orthorhombic samarium orthochromite (Pnma, orthorhombic) / PBE0 (remark: 4f moments left out) / local spin moment on Cr: 2.40 μ_B
monoclinic chromous fluoride (P2$_{1}$/c, monoclinic) / r2SCANh / local spin moment on Cr: 3.11 μ_B [measured: ordered moment = 4 μB (distorted rutile, for Cr)]
monoclinic chromium tetraphosphide (C2/c, monoclinic) / r2SCAN / local spin moment on Cr: 1.54 μ_B
rutile CrO2 (P42/mnm) / HSE06+D3 / local spin moment on Cr: 1.79 μ_B